{"compound": "ordered Ga0.5Al0.5As", "space_group": "P3m1, trigonal", "method": "G0W0@r2SCAN", "minimum direct G0W0 band gap (r2SCAN starting point) [eV]": 2.01, "difference between the direct and fundamental band gaps (G0W0 from r2SCAN) [eV]": 0.00}
{"compound": "Ti2O3F2·4H2O", "space_group": "C2/m, monoclinic", "method": "r2SCAN+rVV10", "density ρ [g/cm^3]": 2.65, "cohesive energy [eV/atom]": 4.58}
{"compound": "LuHg8Ga", "space_group": "R-3m, rhombohedral", "method": "r²SCAN", "volume [Å³ per atom]": 24}
{"compound": "PdBr2", "space_group": "Pnnm", "system": "temperature: 600, doping: 21", "method": "a relaxation time of 10 fs in r2SCAN with spin-orbit coupling", "(S²σ)_max for electron doping (CRTA, τ = 10 fs, T = 600 K) [μW/(cm K²)]": 79.2, "peak thermoelectric power factor (PF) for holes at 600 K with a constant relaxation time of 10 fs [μW/(cm K²)]": 15.9}